Calculated properties

Task: estimate the r²SCAN result for SrCu [No. 194] (remark: doubtful).
Answer: mean density of states in a window of roughly ±0.4 eV centred on E$_F$ 0.540 states/eV per atom

Q: What does optB86b-vdW give for Al substituting for Si in CeMo2CSi2 [P4/mmm] (1 in 8)?
A: The mean density of states in a window of roughly ±0.4 eV centred on E$_F$ is 1.457 states/eV per atom.